Task: estimate the r2SCAN+rVV10 result for Tl₃Al₅As₈ (space group P4̄).
Answer: bulk modulus B_0 66 GPa

Task: estimate the r2SCAN+rVV10 result for ordered In₀.₂Al₀.₈P (space group I4̄).
Answer: bulk modulus B_0 87 GPa

Task: estimate the DFT (r2SCAN) result for YAl(BO3)2 (space group R-3).
Answer: bulk modulus B_0 182 GPa

Task: estimate the r2SCAN+rVV10 result for ZrNbRu₄InSn (space group P4/mmm).
Answer: bulk modulus B_0 224 GPa

Task: estimate the DFT (r2SCAN) result for Pb₄Sn₂Ta₂O₁₃ (space group C222₁).
Answer: bulk modulus B_0 127 GPa

Q: What does r2SCAN+rVV10 give for AgScP2S6 (space group P-31c)?
A: The bulk modulus B_0 is 31 GPa.

Q: What does r2SCAN+U give for natrotantite (Na₂Ta₄O₁₁)?
A: The bulk modulus B_0 is 166 GPa.

Q: What does DFT (r2SCAN) give for LiAlC (space group F-43m)?
A: The bulk modulus B_0 is 137 GPa.

Task: estimate the DFT (r2SCAN) result for tetragonal ReSi₂.
Answer: bulk modulus B_0 242 GPa

Task: estimate the DFT (r2SCAN) result for PtAuInBi (space group P6̄m2).
Answer: bulk modulus B_0 99 GPa

Q: What does DFT (r2SCAN) give for Ba₃CaMg₅Bi₆ (space group P31m)?
A: The bulk modulus B_0 is 34 GPa.

Task: estimate the DFT (r2SCAN) result for Li₂Ni₁₉Si₆O₃₂ (space group R3m).
Answer: bulk modulus B_0 202 GPa

Q: What does DFT (r2SCAN) give for CdIr₂O₄ (space group Fd3̄m)?
A: The bulk modulus B_0 is 188 GPa.

Q: What does r2SCAN+rVV10 give for PtSn₃Se₄S₄ (space group R3̄m)?
A: The bulk modulus B_0 is 37 GPa.

Task: estimate the r2SCAN+U result for Cu₃Ga₂RhO₆ (space group P6₃/mcm).
Answer: bulk modulus B_0 173 GPa

Q: What does DFT (r2SCAN) give for Ba5Bi6O18 (space group R3)?
A: The bulk modulus B_0 is 104 GPa.

Task: estimate the r2SCAN+U result for Cu₂Ta₄O₁₁ (space group C2).
Answer: bulk modulus B_0 198 GPa

Task: estimate the DFT (r2SCAN) result for Cu₃Ag₃Sn₂ (space group P6̄m2).
Answer: bulk modulus B_0 102 GPa

Task: estimate the DFT (r2SCAN) result for Cu₇AuAl₁₆ (space group Fm3̄m).
Answer: bulk modulus B_0 109 GPa

Q: What does DFT (r2SCAN) give for Ca₂Ti₃N₅ (space group R3̄m)?
A: The bulk modulus B_0 is 210 GPa.

Q: What does DFT (r2SCAN) give for MoTcAlB₂ (space group Cmcm)?
A: The bulk modulus B_0 is 263 GPa.

Task: estimate the DFT (r2SCAN) result for CeHf₇O₁₆ (space group P1).
Answer: bulk modulus B_0 212 GPa

Q: What does DFT (r2SCAN) give for Ba3CaCe4P8 (space group R-3m)?
A: The bulk modulus B_0 is 63 GPa.

Q: What does r2SCAN+rVV10 give for InSbTe3 (space group R3m)?
A: The bulk modulus B_0 is 27 GPa.